Computed values

The reaction Ta(NMe2)5 → Ta(NMe2)4* + NMe2* (Ta(NMe2)5 = pentakis(dimethylamido)tantalum) on a-Al2O3 with a surface OH coverage of 7.2 per nm² (1.11 nm² supercell) was studied in r2SCAN+rVV10 (remark: crowded by its periodic images; one patch of a glass that a learned potential made; other bonds change too; the slab has a lower form), where its q_Bader of the reacting O atom at the transition state equals -1.59 e, its q_Bader of the reacting Al atom at the transition state equals 2.57 e, its q_Bader of the reacting Ta atom at the transition state equals 2.72 e and its q_Bader of the reacting N atom at the transition state equals -1.40 e.
Within r2SCAN+rVV10, the reaction Si2H6 → SiH2(SiH3)* + H* (opening one of the surface's Si-O bonds) on dehydrated amorphous SiO2 with 1.4 free OH groups per nm² and strained, exposed Si atoms (1.45 nm² supercell) (remark: one patch of a glass that a learned potential made; the slab has a lower form) is found to have a q_Bader of the reacting O atom at the transition state of -1.67 e and a q_Bader of the reacting H atom at the transition state of -0.76 e.
Within r2SCAN+rVV10, the reaction Ru(tmm)(CO)3 → Ru(tmm)(CO)2* + CO (Ru(tmm)(CO)3 = tricarbonyl(trimethylenemethane)ruthenium) at a full inhibitor layer of acetylacetone (enol) (bound by Hacac + OH* → C5H7O2* + H2O; 3.0 per nm²), less one molecule per cell, on hydroxylated monoclinic ZrO2(-111), with 4.5 bridging OH per nm² (1.33 nm² cell) (remark: a spectator ligand has slipped on or left its metal; the reference layer relaxed to a lower form) is found to have a q_Bader of the reacting O atom at the transition state of -1.28 e, a q_Bader of the reacting Ru atom at the transition state of 0.98 e and a q_Bader of the reacting C atom at the transition state of 1.14 e.
The etch step *MoO2 + *O → MoO3(g) (the Mo is an adatom, and takes O from the terrace) on Mo(110) with 8.0×10¹⁴ O/cm² on its terrace (1.12 nm² surface cell) was studied in r2SCAN+rVV10 (remark: the saddle may be that of another motion), where its q_Bader(O, reacting atom) at the TS equals -1.10 e.
Within r2SCAN+rVV10, the reaction O-H* + TiCl4 → O-TiCl3* + HCl on amorphous HfO2 with 6.7 OH per nm² (1.19 nm² cell) (remark: one patch of a glass that a learned potential made) is found to have a q_Bader of the reacting O atom at the transition state of -1.20 e, a q_Bader of the reacting H atom at the transition state of 0.55 e, a q_Bader of the reacting Ti atom at the transition state of 2.20 e and a q_Bader of the reacting Cl atom at the transition state of -0.67 e.
The reaction O-[C3H9Si]* + HfCl4 → O-HfCl3* + [C3H9Si]Cl at a full inhibitor layer of (dimethylamino)trimethylsilane (bound by SiMe3(NMe2) + H* → SiC3H9* + C2H7N; 2.0 per nm²), less one molecule per cell, on β-Si3N4(0001) with 6.0 OH/nm² and 6.0 NH/nm² (1.50 nm² supercell) was studied in r2SCAN+rVV10 (remark: the slab has a lower form), where its q_Bader of the reacting O atom at the transition state equals -1.55 e, its q_Bader of the reacting Si atom at the transition state equals 2.86 e, its q_Bader of the reacting Hf atom at the transition state equals 2.56 e and its q_Bader of the reacting Cl atom at the transition state equals -0.69 e.
Within r2SCAN+rVV10, the reaction O-[C5H13O2Si]* + HfCl4 → O-HfCl3* + [C5H13O2Si]Cl at a full inhibitor layer of trimethoxy(propyl)silane (bound by Si(nPr)(OMe)3 + H* → SiC5H13O2* + CH4O; 1.6 per nm²), less one molecule per cell, on a-Ta2O5 with a surface OH coverage of 4.7 per nm² (1.27 nm² supercell) (remark: one patch of a glass that a learned potential made; the slab has a lower form) is found to have a q_Bader of the reacting O atom at the transition state of -1.44 e, a q_Bader of the reacting Si atom at the transition state of 3.13 e, a q_Bader of the reacting Hf atom at the transition state of 2.59 e and a q_Bader of the reacting Cl atom at the transition state of -0.73 e.
The reaction [C5H6O2]H* + AlMe2(OiPr) → [C5H6O2]AlMe(OiPr)* + CH4 (AlMe2(OiPr) = isopropoxodimethylaluminium) at a full inhibitor layer of acetylacetone (enol) (bound by Hacac → C5H7O2* + ½ H2; 2.5 per nm²) on bare Ru(0001) (1.57 nm² cell) was studied in r2SCAN+rVV10, where its q_Bader of the reacting O atom at the transition state equals -1.30 e, its q_Bader of the reacting H atom at the transition state equals 0.49 e, its q_Bader of the reacting Al atom at the transition state equals 2.48 e and its q_Bader of the reacting C atom at the transition state equals -0.67 e.
Within r2SCAN+rVV10, the reaction C5H13O2Si* + H* → C3H8 + C2H6O2Si* at a full inhibitor layer of trimethoxy(propyl)silane (bound by Si(nPr)(OMe)3 + H* → SiC5H13O2* + CH4O; 1.8 per nm²) on TiN(111) terminated by a full O overlayer where the next N plane would sit, with one H per three O (1.62 nm² supercell) is found to have a q_Bader of the reacting O atom at the transition state of -1.27 e, a q_Bader of the reacting H atom at the transition state of 0.32 e, a q_Bader of the reacting Si atom at the transition state of 3.23 e and a q_Bader of the reacting C atom at the transition state of -0.58 e.
Within r2SCAN+rVV10, the reaction Ru(CO)3(tmm·H)* + H2 → RuH(CO)3(tmm·H)* + H* (with that H on an atom that held the fragment, and then RuC7H8O3 leaves to the gas) on amorphous TiO2 slab with a surface OH density of 4.1 nm⁻² bearing the O-Ru(CO)3(tmm·H)* species from addition of Ru(tmm)(CO)3 to O-H* (1.46 nm² supercell) (remark: one patch of a glass that a learned potential made) is found to have a q_Bader of the reacting O atom at the transition state of -1.02 e and a q_Bader of the reacting Ru atom at the transition state of 0.99 e.